First-principles data

deposition of solid Mo from gaseous Mo(PF3)6 and CH3CH(CH3)OH by Mo(PF3)6 + 18 CH3CH(CH3)OH → Mo + 18 CH3C(CH3)O + 6 PH3 + 18 HF, with all other species gaseous by r²SCAN+rVV10//rev-vdW-DF2 (remark: this method missed its lab check, putting depositions too far uphill) -> electronic reaction energy 28.17 eV, reaction free energy with each gas at 1 bar (200 °C) 6.83 eV, reaction free energy with each gas at 1 bar (300 °C) 3.07 eV, reaction free energy with each gas at 1 bar (400 °C) -0.69 eV
reaction Ru(acac)2(CO)2(g) + 19/3 O3(g) → Ru(s) + 6 CO2(g) + 6 CO(g) + 7 H2O(g), acac: acetylacetonate by RPBE//rev-vdW-DF2 (remark: this method missed its lab check, putting depositions too far uphill) -> electronic reaction energy -42.27 eV, reaction free energy with each gas at 1 bar (200 °C) -50.74 eV, reaction free energy with each gas at 1 bar (300 °C) -52.46 eV, reaction free energy with each gas at 1 bar (400 °C) -54.14 eV